Calculations on BaCuSi (space group P6₃/mmc, #194) with DFT (LDA) (remark: doubtful: it includes the strain energy of another functional's geometry) yield a formation energy of -0.28 eV/atom. With DFT-PBEsol, we obtain for InGaNAs (space group Pmm2, #25) a volume of 18.7 Å³/atom.